Computed values

At the r²SCAN level, Ag2GaAl (Pmm2) shows a V/N of 17 Å^3/atom.
At the r²SCAN level, Ti₂V₂Ir (#139) shows a V/N of 15 Å^3/atom.
According to r2SCAN+rVV10, SrCaY₂Te₄ (#10) has a V/N of 31 Å^3/atom.
At the r2SCAN+rVV10 level, C11H14N4O5 (P-1) shows a V/N of 8 Å^3/atom.